Computed values

When alpha-germanium selenide ((001) biaxial strain, ε_∥ = -1.5%, ε_⊥ = 0) is calculated with r2SCAN+rVV10, the ⟨d_NN⟩ is 2.544 Å, the minimum first-shell coordination distance d_min of Se is 2.544 Å and the maximum distance from Se to its first-shell neighbors is 2.560 Å.

When the erbium indium carbide Er₃InC [No. 221] (in the unit cell of Er₃InO) is calculated with PBEsol, the ⟨d_NN⟩ is 2.561 Å and the ⟨d⟩ from the C site to its 6 NNs is 2.365 Å.

We ran r2SCAN on the Cu-Ni-Al compound Cu₃NiAl₈ [No. 221] (in the unit cell of NiPt₃Al₈) and found that its ⟨d_NN⟩ is 2.493 Å and its ⟨d⟩ from the Cu site to its 8 NNs is 2.547 Å.

When scandium tantalate (ScTaO₄) [No. 13] (in the unit cell of ScBiO₄) is calculated with r2SCAN, the ⟨d_NN⟩ is 1.990 Å and the ⟨d⟩ from the Ta site to its 6 NNs is 2.035 Å.

We ran r2SCAN on BaFeAsO₆ [No. 149] (in the unit cell of BaRuAsO₆) and found that its ⟨d_NN⟩ is 1.959 Å and its ⟨d⟩ from the Fe site to its 6 NNs is 1.884 Å.

When MgPbP₂O₈ [No. 12] (in the unit cell of MgSnP₂O₈) is calculated with r2SCAN, the ⟨d_NN⟩ is 1.612 Å and the ⟨d⟩ from the Pb site to its 6 NNs is 2.161 Å.

We ran r2SCAN on ordered Ga₀.₅Al₀.₅P₀.₂₅As₀.₇₅ [No. 42] ((001) biaxial strain, ε_∥ = +1.5%, ε_⊥ = 0) and found that its ⟨d_NN⟩ is 2.431 Å, its minimum first-shell coordination distance d_min of P is 2.403 Å and its maximum distance from P to its first-shell neighbors is 2.408 Å.

When Al3N2As [P3m1] (on the lattice of Ga3N2As) is calculated with PBEsol, the ⟨d_NN⟩ is 2.043 Å and the mean first-shell distance at the Al site is 2.084 Å.